Calculated properties

## HfO$_{2}$($\bar{1}$11) (monoclinic, fluorinated, 18.3 F/nm²), one impact of a neutral 25 eV Kr atom, normal incidence, b(F) = 1.14 Å and b(Hf) = 1.30 Å, with F 1.0 Å above and Hf 0.5 Å below the top, T$_{s}$ = 0 K, taken at maximum projectile force
r2SCAN results
remark: not checked against measurements; one trajectory, not a mean
E$_{pot}$ relative to the resting slab plus the isolated projectile: 11.84 eV